Calculated properties

rev-vdW-DF2 predicts that substitutional OH on the Se site in a freestanding 2H-MoSe2 monolayer (remark: such values missed their lab check) has a transition level above valence band (+1/0) of 0.98 eV, a transition level below conduction band (+1/0) of 0.51 eV and a transition level relative to the vacuum level (+1/0) of -4.55 eV.
scalar-relativistic CCSD(T) predicts that an isolated pair of neutral V and I atoms (lowest electronic state found, relative to the separate atoms) (remark: not checked against measurements; less sure, as one determinant describes the pair poorly) has an interaction energy (2.2 Å apart) of -1.996 eV.
r2SCAN predicts that an In atom (bonded to 5 O; 3.74 Å from the defect) at an O vacancy (charge +2; the missing O was bonded to 1 In, 1 Ga and 2 Zn; nearest metals Ga at 1.9 Å, In at 2.1 Å, Zn at 2.5 Å, Zn at 2.5 Å and In at 3.7 Å) in InGaZnO4 (amorphous, quench rate = 3 K/ps) (remark: not checked against measurements; a learned potential made the glass; without the cell's charged background, about 0.2 eV higher per unit of positive charge; with the core hole its sign may differ) has an initial-state In 1s binding-energy shift (relative to its element's mean in the defect-free film) of 0.43 eV and an initial-state In 1s binding-energy shift (relative to the same atom without the defect) of 0.30 eV.
ωB97M-V//ωB97X-D3(BJ) predicts that the electron-impact fragmentation of TaF4(NCO) gas into the cation TaF3(NCO)⁺ and the atomic anion F⁻ (remark: not checked against measurements) has a thermochemical threshold energy at 0 K of 9.77 eV.
r2SCAN predicts that an In atom (bonded to 6 O at 2.05 to 2.59 Å) in amorphous In-Ga oxide (In:Ga = 2:1) (defect-free, quenched sample 2) (remark: such values missed their lab check, which had only other elements; a learned potential made the glass) has a quadrupole coupling C_Q of ¹¹⁵In of -193 MHz and a field-gradient asymmetry η of 0.81.
PBE0-D3(BJ)/SMD//B3LYP-D4 with no outer waters gives the aqueous equilibrium [Ir(NH3)3(H2O)3]³⁺ + NH3 ⇌ [Ir(NH3)4(H2O)2]³⁺ + H2O (remark: the same calculation in ωB97M-V/SMD missed its lab check; the method's mean absolute error on like measurements is 8.8 log units) a log10 of the binding constant at 25 °C of 12.8.
PBEsol gives O interstitial at the asymmetric 86° (8 -9 1 5)/(4 -3 -1 -15) grain boundary in hcp Ru (site ranked 58 of 143 by stability with a machine-learned interatomic potential (1 = most stable), 0.97 solute atoms/nm²) (remark: not checked against measurements) a segregation energy from its most stable site in bulk Ru (negative if bound) of -1.32 eV.
r2SCAN predicts that Fe-doped wurtzite GaN with Fe on 25% of cation sites (fully relaxed Ga36Fe12N48 supercell, one special quasi-random structure) (remark: not checked against measurements; the gap is narrow, which makes responses unsure; an electronic state is unsure) has a longitudinal sound speed along c at open circuit of 7.85 km/s.